First-principles data

| Compound | Symmetry | System | Theory | Remark | Result |
|---|---|---|---|---|---|
| atomic H on Ni2Si(100) (δ phase, axes b < a < c, Ni-terminated) precovered with 1.9 Cl per square nanometre | - | 1.05 nm² of surface per periodic cell | rev-vdW-DF2 | this method missed its lab check on clean surfaces | reaction energy of formation from gaseous H2 -0.19 eV; shift in adsorption energy vs. the clean surface (positive if weaker) 0.08 eV |
| lone iridium adatom at a B step on Ir(111) whose edge has cobalt in every second site | - | - | PBEsol | the adatom is metastable, as it's lower once it enters or rearranges the surface; the added element's arrangement is assumed | distance to the nearest Ir atom at the step's foot 2.51 Å; atoms-in-molecules (Bader) charge at the step foot -0.13 e; absolute value of the Hirshfeld magnetic moment at the step's foot 0.22 μ_B |
| N1 V1 | P-6m2, hexagonal | vacancy-mediated Ir diffusion, substitutional on the N site, paired with V_N | RPBE on r²SCAN geometries | not checked against measurements; an upper bound; activation energies built on it missed their lab check | 3D migration barrier 3.43 eV; maximum saddle-point energy of the dopant-moving jumps, with the lowest dopant–vacancy pair as zero 0.96 eV |
| amorphous La2Si2O7 | - | reaction Si-O + NH3 → Si-NH2 + H-O of one molecule with one Si-O bond, at the bond with the lowest transition state found | r²SCAN+rVV10 | barely checked against measurements; a learned potential made the glass; probably about 0.2 eV too low, to judge by coupled cluster on molecules; the search is unsure in glasses with a metal; includes the molecule's move from another atom, where it may react more easily | E_a (from the molecule's lowest state next to the bond) 0.93 eV |
| gas-phase abstraction Mo((CH3)3CN)2(N(CH3)2)2 + OH → Mo((CH3)3CN)2(CH3NCH2)(N(CH3)2) + H2O | - | - | PBE0-D3(BJ)//ωB97X-D3(BJ) | the same calculation in ωB97M-V missed its lab check on transition metals' reaction enthalpies | ΔH of reaction at 298 K -124.2 kJ mol⁻¹ |
| diffusion of the pair of substitutional S and a vacancy on Ni sites in bulk MnP-type NiSi | - | - | PBEsol | not checked against measurements | migration energy (E_m) 1.97 eV |
| the aqueous cleavage of the Si-O bond of SiF-O at a corner of the prism Si6O9, on the edge between its two triangles, whose other corners bear H (a cluster model of SiO2) by water (helped by H3PO4) | - | 3 further explicit waters, etchant at 1 mol/L, associative path | r²SCAN-D4/SMD//B3LYP-D4 | this method missed its lab check | free energy of the pre-reaction complex with respect to the isolated reactants at 25 °C 26.7 kJ mol⁻¹; Gibbs energy of activation Δ‡G for TS1 measured from the isolated reactants (formation of the Si-O bond, 25 °C) 51.6 kJ mol⁻¹; G_rel of the 1st intermediate (adduct, T = 25 °C, referenced to separated reactants) 44.3 kJ mol⁻¹; free energy of the hydrogen-transfer transition state TS2 with respect to the isolated reactants at 25 °C 44.8 kJ mol⁻¹; ΔG of the second intermediate vs. separated reactants (adduct, 25 °C) 37.7 kJ mol⁻¹; ΔG of TS3 vs. separated reactants (Si-O bond breaking, 2 H transfers, 25 °C) 59.2 kJ mol⁻¹ |
| monoclinic HfO2 | - | substitutional Sr on the Hf site next to Li at an interstitial site, N↑ − N↓ equivalent to 1 μB at q = +2 and 0 μB at q = +1 | HSE06 | such energies were too low in their lab check | vertical emission energy for radiative electron capture at charge state +2 4.04 eV |
| the reaction MoH2Cp2* + H* → MoH2(Cp)* + CpH* on Mo(111) | - | - | harmonic transition-state theory on RPBE//rev-vdW-DF2 | the saddle is only one stage's, and another may be higher; the barrier may be far too high, as the path may not begin at the reactant's lowest pose; DFT didn't follow the whole path | log10(k_rev/s⁻¹) at 300 °C, per site at unit coverages -4.2 |
| InAlP2 | P-4m2 | Pb on Al's site | r2SCAN | - | nearest-neighbor Pb-P distance (charge state -1) 2.74 Å; displacement of Pb from the lattice site in charge state -1 0.24 Å |
| intermediate of the gas-phase ligand exchange AlH(CH3)2 + Al(N(CH3)2)3 → Al(N(CH3)2)(CH3)2 + AlH(N(CH3)2)2 | - | singlet state, after bond formation but before bond cleavage | PW6B95-D3(BJ)//ωB97X-D3(BJ) | not checked against measurements | ΔH(298 K) relative to separated reactants -174.1 kJ mol⁻¹ |
| gaseous Ga(NH3) | - | name: amminegallium | binary-encounter-Bethe (BEB) theory on G0W0 levels//ωB97X-D3(BJ) | not checked against measurements | total ionization cross section at an incident electron energy of 8 eV 1.75 Å²; total ionization cross section at an incident electron energy of 10 eV 2.57 Å²; total ionization cross section at an incident electron energy of 12 eV 3.40 Å²; total ionization cross section at an incident electron energy of 15 eV 4.42 Å²; total ionization cross section at an incident electron energy of 20 eV 5.74 Å²; total ionization cross section at an incident electron energy of 30 eV 7.33 Å² |